1. (101̄0) NiAs-type PtSb surface: r2SCAN meta-GGA (remark: on (10−10), nearest to Pt) barrier to splitting gaseous H2S in r2SCAN 0.37 eV, barrier to splitting adsorbed H2S in r2SCAN 0.52 eV, transition-state energy for splitting H2S in r2SCAN 0.37 eV
2. (001) Mn₃Pd₅CuPb surface (space group #12): r2SCAN meta-GGA (remark: on (001), S next to Cu, H to Cu and Pd) barrier to splitting gaseous H2S in r2SCAN 0.26 eV, barrier to splitting adsorbed H2S in r2SCAN 0.43 eV, transition-state energy for splitting H2S in r2SCAN 0.26 eV
3. (0001) Pd₃SiTe₅ surface (space group #157): r2SCAN meta-GGA (remark: on the first side of (0001), with the saddle 0.17 eV below the gas) barrier to splitting gaseous H2S in r2SCAN 0.00 eV